Calculated properties

Task: estimate the DFT (LDA) result for Ti2B (R-3m).
Answer: DOS within ~0.2 eV of E_F 0.987 states/eV per atom and average Fermi velocity 2.231 10⁵ m/s

Task: estimate the DFT (r2SCAN) result for Cu3Ni (Pmmm).
Answer: DOS within ~0.2 eV of E_F 0.488 states/eV per atom, average Fermi velocity 5.051 10⁵ m/s, arithmetic mean of the Voigt and Reuss shear moduli 62.62 GPa, aggregate Young's modulus Y (VRH) 168.2 GPa, ν (Hill average) 0.343 and speed of sound (longitudinal, polycrystalline) 5.319 km s⁻¹

Task: estimate the DFT-PBEsol result for Pt2NiGa (P4/mmm) (+2.25% shear strain between [001] and [100]).
Answer: DOS within ~0.2 eV of E_F 0.813 states/eV per atom, average Fermi velocity 2.900 10⁵ m/s, spin polarization P close to the Fermi level -10.14 %, largest atomic spin magnetic moment 0.351 Bohr magnetons, E_strain 2.255 meV per atom and tangential stress 2.304 GPa

Task: estimate the DFT-PBEsol result for SnTa5 (Cmmm).
Answer: DOS within ~0.2 eV of E_F 0.718 states/eV per atom, arithmetic mean of the Voigt and Reuss shear moduli 67.17 GPa, aggregate Young's modulus Y (VRH) 180.8 GPa, unscreened plasma energy averaged over polarisation directions 3.667 eV, orientationally averaged ρλ figure of merit 14.82 10⁻¹⁶ Ω m² and ν (Hill average) 0.346

Task: estimate the N12 result for Al2AgTi (Fm-3m).
Answer: DOS within ~0.2 eV of E_F 0.931 states/eV per atom and average Fermi velocity 2.588 10⁵ m/s

Task: estimate the hybrid DFT (HSE06) result for ScTiNbAu (P4mm).
Answer: DOS within ~0.2 eV of E_F 0.906 states/eV per atom

Q: What does optPBE-vdW give for Cr2NbC2N (Amm2)?
A: The DOS within ~0.2 eV of E_F is 0.320 states/eV per atom.

Q: What does WC give for Co2RuNb (P4/mmm)?
A: The DOS within ~0.2 eV of E_F is 1.043 states/eV per atom and the average Fermi velocity is 3.293 10⁵ m/s.